First-principles data

According to r2SCAN meta-GGA, Te_Bi in SrCuBi (P-6m2, hexagonal) (1 in 8) has a DOS within ~0.4 eV of EF of 0.264 states/eV per atom.
At the HSE06 hybrid DFT level, the (11-20) facet of ordered Sr0.375Ca0.625 (R-3m, rhombohedral) (6.0 Å film) (remark: doubtful) shows a DOS within ~0.2 eV of EF of 1.469 states/eV per atom.